Calculated properties

Sb3Se4 [R-3m, No. 166], 2D sheet, 1 monolayer / rVV10 / cleavage energy 0.4 J/m2